* GaPdPt₁₄ [Amm2]: DFT (r2SCAN) mean Bader charge (Pd) 0.05 e, mean Bader charge (Pt) -0.07 e, mean Bader charge (Ga) 0.97 e
* MgN₂Sn [I4̄2d]: DFT (r2SCAN) mean Bader basin volume (Mg) 5.4 Å³, mean Bader basin volume (Sn) 14.4 Å³, mean Bader basin volume (N) 18.0 Å³